Simulation summary

With PBEsol on r2SCAN geometries, we obtain for an extra Ir atom in amorphous Ru46W28N26 (relaxed from the largest voids, mean over sites) (remark: not checked against measurements; a learned potential made the glass) a solution energy (against bulk Ir) of 0.84 eV.